BeCdHgZnS4 (Pm)
functional: DFT-PBEsol
D_calc: 5.246 g/cm^3
mean NN distance: 2.270 angstrom
a-axis lattice constant: 5.618 angstrom
lattice parameter b: 3.812 angstrom
lattice parameter c: 7.620 angstrom
lattice parameter β (conventional cell): 90.04 deg

AgCu2AsSe4 (#121)
functional: DFT (r2SCAN)
D_calc: 5.707 g/cm^3
mean NN distance: 2.430 angstrom
a-axis lattice constant: 5.804 angstrom
lattice parameter c: 10.81 angstrom
avg. NN distance at the Se site (4 neighbors): 2.462 angstrom

Mg3HgO4 (P3m1)
functional: DFT (r2SCAN)
D_calc: 5.360 g/cm^3
mean NN distance: 1.994 angstrom
a-axis lattice constant: 3.294 angstrom
lattice parameter c: 11.12 angstrom
avg. NN distance at the Hg site (4 neighbors): 2.248 angstrom

Al2B2NAs3 (#8)
functional: DFT (r2SCAN)
D_calc: 4.044 g/cm^3
mean NN distance: 1.901 angstrom
a-axis lattice constant: 12.31 angstrom
lattice parameter b: 3.475 angstrom
lattice parameter c: 6.451 angstrom
lattice parameter β (conventional cell): 110.7 deg

strontium calcium indium arsenide (Sr2CaIn2As4) (#12)
functional: hybrid DFT (HSE06)
D_calc: 4.647 g/cm^3
mean NN distance: 2.758 angstrom
a-axis lattice constant: 14.53 angstrom
lattice parameter b: 4.310 angstrom
lattice parameter c: 11.07 angstrom
lattice parameter β (conventional cell): 129.9 deg

Sc-Nb-Al compound ScNbAl4 (#216)
functional: DFT (r2SCAN)
D_calc: 4.071 g/cm^3
mean NN distance: 2.753 angstrom
a-axis lattice constant: 7.374 angstrom
avg. NN distance at the Nb site (16 neighbors): 3.091 angstrom

AgTlSnClF5 (#1)
functional: DFT (r2SCAN)
D_calc: 5.148 g/cm^3
mean NN distance: 2.165 angstrom
a-axis lattice constant: 5.743 angstrom
lattice parameter b: 5.799 angstrom
lattice parameter c: 6.088 angstrom
mean F NN distance: 1.979 angstrom

aluminum phosphide (Al2P) (#164)
functional: DFT (r2SCAN)
D_calc: 2.806 g/cm^3
mean NN distance: 2.558 angstrom
a-axis lattice constant: 3.255 angstrom
lattice parameter c: 10.96 angstrom
avg. NN distance at the P site (3 neighbors): 2.372 angstrom

Zr-Au-Al compound ZrAu6Al (#123)
functional: DFT (r2SCAN)
D_calc: 15.19 g/cm^3
mean NN distance: 2.870 angstrom
a-axis lattice constant: 4.285 angstrom
lattice parameter c: 7.740 angstrom
avg. NN distance at the Au site (12 neighbors): 2.935 angstrom

Ca2SiSe2S2 (#9)
functional: DFT (r2SCAN)
D_calc: 3.191 g/cm^3
mean NN distance: 2.357 angstrom
a-axis lattice constant: 6.930 angstrom
lattice parameter b: 10.13 angstrom
lattice parameter c: 9.792 angstrom
lattice parameter β (conventional cell): 91.70 deg

B6Ge (R-3m)
functional: DFT (r2SCAN)
D_calc: 3.425 g/cm^3
mean NN distance: 1.793 angstrom
a-axis lattice constant: 6.244 angstrom
lattice parameter c: 11.84 angstrom
avg. NN distance at the Ge site (3 neighbors): 2.001 angstrom

Zn2SnSiAsP3 (P1)
functional: hybrid DFT (HSE06)
D_calc: 4.298 g/cm^3
mean NN distance: 2.338 angstrom
a-axis lattice constant: 5.580 angstrom
lattice parameter b: 5.595 angstrom
lattice parameter c: 6.770 angstrom
As–neighbour distance averaged over the 4 closest atoms: 2.470 angstrom

zinc blende gallium(III) antimonide, biaxially strained by -1.5% in the (110) plane
functional: DFT (r2SCAN)
D_calc: 5.637 g/cm^3
mean NN distance: 2.628 angstrom
minimum distance from Ga to its nearest neighbors: 2.628 angstrom
longest Ga–X distance (X = first-shell neighbor): 2.645 angstrom
lattice strain perpendicular to the (110) planes: 0.851 %
experimental value: unstrained GaSb (F-43m): density 5.6137 g/cm³ (single crystal, 298 K)

ZrGe2CuN (#123)
functional: DFT (r2SCAN)
D_calc: 6.689 g/cm^3
mean NN distance: 2.311 angstrom
a-axis lattice constant: 4.281 angstrom
lattice parameter c: 4.255 angstrom
avg. NN distance at the Ge site (2 neighbors): 2.140 angstrom

mercury indium tin iodide (HgIn2SnI4) (#12)
functional: DFT (r2SCAN)
D_calc: 5.687 g/cm^3
mean NN distance: 3.237 angstrom
a-axis lattice constant: 14.22 angstrom
lattice parameter b: 4.680 angstrom
lattice parameter c: 10.10 angstrom
lattice parameter β (conventional cell): 113.4 deg

MgCdSi2P4 (#82)
functional: DFT (r2SCAN)
D_calc: 3.133 g/cm^3
mean NN distance: 2.327 angstrom
a-axis lattice constant: 5.697 angstrom
lattice parameter c: 10.35 angstrom
Mg–neighbour distance averaged over the 4 closest atoms: 2.532 angstrom
Cd–neighbour distance averaged over the 4 closest atoms: 2.575 angstrom